Computed values

Q: What does HSE06 give for a H–Y defect pair (Hᵢ–Y_Al) in aluminum nitride (AlN) (q = 0, S = 1/2, approximate Cs symmetry) (remark: this charge is never the stable one)?
A: The sum of Al atomic spin populations is 0.06 electrons, the sum of H atomic spin populations is 0.53 electrons, the sum of N atomic spin populations is 0.40 electrons and the sum of Y atomic spin populations is 0.02 electrons.

Task: estimate the HSE06 result for a F–F defect pair (FO–FO) in θ-alumina (C2/m, #12) (q = -1, S = 1/2, 3-fold and 3-fold coordinated O sites with mean Al–O distances of 1.83 and 1.79 Å, approximate C1 symmetry).
Answer: sum of Al atomic spin populations 0.69 electrons, sum of F atomic spin populations 0.04 electrons and sum of O atomic spin populations 0.27 electrons